Calculated properties

HISS run on interstitial carbon close to the interface of SiO₂ with the (11̄00) face of 4H-SiC, 1.2 Å into amorphous SiO₂ from interface 2, bonded to 1 C + 3 Si at charge +2 and to 4 Si at charge -2 (remark: one site in one model; includes a wider rearrangement of the stack; its rebonding leaves an atom further out short of a bond; the defect moves or rebonds away from this site; not converged with the cell's size; its depth differs with its charge; the same calculation in HSE06 missed its lab check) finished: effective correlation energy U (charge +1) = 1.57 eV
r2SCAN run on Ga vacancy near the SiO₂ interface on both polar faces of Al₀.₂₅Ga₀.₇₅N, interface 2: N-polar Al₀.₂₅Ga₀.₇₅N(0001̄) against SiO₂, site 3.9 Å into Al₀.₂₅Ga₀.₇₅N with 4 N neighbours (remark: one site in one model; the defect moves or rebonds away from this site; includes a wider rearrangement of the stack; not converged with the cell's size; the same calculation in HSE06 missed its lab check) finished: effective correlation energy U (charge +3) = 0.70 eV
r2SCAN run on O interstitial near the SiO₂–Si(111) interface, d = 0.7 Å into Si from interface 2, 2-fold Si coordination for q = 0, 2-fold for q = -2 (remark: one site in one model; its rebonding leaves an atom further out short of a bond; the defect moves or rebonds away from this site; its depth differs with its charge; the same calculation in HSE06 missed its lab check) finished: effective correlation energy U (charge -1) = -1.75 eV
r2SCAN run on nitrogen vacancy near the interface of silicon (001) with Si₂N₂O, 3.3 Å from interface 1 in a-Si₂N₂O, coordinated by 3 Si (remark: one site in one model; the same calculation in HSE06 missed its lab check) finished: effective correlation energy U (charge 0) = 0.60 eV
HSE06 run on a Si vacancy near the interface of HfO2/SiO2 on Si(110), 2.8 Å into the Si from interface 1, the upper (110) face of Si against SiO2, at a site bonded to 4 Si (remark: one site in one model; this method missed its lab check) finished: effective correlation energy U (charge -1) = -0.25 eV
TASK run on V_N near the Al₂SiO₅/GaN(0001) interface, d = 6.1 Å from interface 2 into GaN, (0001̄) N-face of GaN abutting Al₂SiO₅, NN: 4 Ga (remark: one site in one model; not converged with the cell's size; an unsure charge correction; the same calculation in HSE06 missed its lab check) finished: effective correlation energy U (charge +2) = -0.33 eV
r2SCAN run on H_i point defect near the interface of a-ZrO₂ on a-Al₂O₃, on the a-Al₂O₃ side, 0.3 Å from interface 2, bonds: 1 O at charge +1, 2 Zr at charge -1 (remark: one site in one model; the H stays a proton, with its electrons on the stack's own atoms; its depth differs with its charge; the same calculation in HSE06 missed its lab check) finished: effective correlation energy U (charge 0) = -3.37 eV